{"formula": "Ta2WRe", "sg": "Fm-3m", "xc": "DFT-r2SCAN", "shear modulus [GPa]": 126, "Young's modulus [GPa]": 328}
{"formula": "tetragonal magnesium gallium tin nitride (MgGa2SnN4)", "sg": "I-4, #82", "xc": "DFT-r2SCAN", "magnetic moment [μB/atom]": 0.00}
{"formula": "trigonal calcium silver telluride (CaAg2Te2)", "sg": "P-3m1, #164", "xc": "r2SCAN+rVV10", "formation energy [eV/atom]": -0.80}
{"formula": "Ba3Br4Cl2", "sg": "P1", "xc": "diffusion Monte Carlo on cohesion (with LDA's fixed nodes, against r2SCAN+rVV10)", "correction by diffusion Monte Carlo to the cohesive energy [eV per atom]": -0.11}
{"formula": "trigonal strontium magnesium antimonide (SrMg2Sb2)", "sg": "P-3m1, #164", "xc": "DFT-r2SCAN", "shear modulus [GPa]": 29, "Young's modulus [GPa]": 71}
{"formula": "monoclinic calcium nickel carbide (Ca4Ni3C5)", "sg": "C2/m, #12", "xc": "PBEsol+DMFT at 600 K with a fixed double counting", "magnetic ions' share of the states at the poorer edge of the gap by DMFT, taken as 0 if there is no gap or a wide band sets it [%]": 0.00}
{"formula": "tetragonal copper zinc gallium telluride (CuZn2GaTe4)", "sg": "I-42m, #121", "xc": "AFQMC on cohesion (with the RPA's size correction)", "cohesive energy by AFQMC [eV per atom]": 2.831, "share of the cohesive energy that comes from correlation [%]": 49}
{"formula": "orthorhombic hafnium oxide (Hf2O)", "sg": "Pnnm, #58", "xc": "DFT-r2SCAN", "magnetic moment [μB/atom]": 0.00}
{"formula": "tetragonal Ba2O(SO4)", "sg": "I4/mcm, #140", "xc": "DFT-r2SCAN", "density [g/cm³]": 4.27, "energy above competing phases [meV/atom]": 193, "cohesive energy [eV/atom]": 4.99}
{"formula": "rhombohedral ZnFe(CO3)2", "sg": "R-3, #148", "xc": "r2SCAN+U", "magnetic moment [μB/atom]": 0.00}
{"formula": "alpha-Rh2As", "xc": "DFT-r2SCAN", "shear modulus [GPa]": 80, "Young's modulus [GPa]": 213}
{"formula": "BaAlH5", "sg": "Pna21", "xc": "DFT-r2SCAN", "magnetic moment [μB/atom]": 0.00}
{"formula": "monoclinic Pd-Au compound Pd2Au5", "sg": "C2/c, #15", "xc": "derived from r2SCAN and from the RPA on formation and cohesion (on r2SCAN's orbitals)", "disagreement between the RPA's formation energy and the functional's [eV per atom]": 0.009}
{"formula": "monoclinic Li2Sn(OH)6 (lithium hexahydroxostannate)", "sg": "P2_1/c, #14", "xc": "DFT-r2SCAN", "shear modulus [GPa]": 26, "Young's modulus [GPa]": 66}
{"formula": "Sc6Ni2Pd", "sg": "Immm", "case": "(010) surface, no spin", "xc": "DFT-r2SCAN", "work function [eV]": 2.94}
{"formula": "monoclinic Cu2HgSiTe3Se", "sg": "Cm, #8", "xc": "DFT-HSE06", "calculated band gap [eV]": 0.70}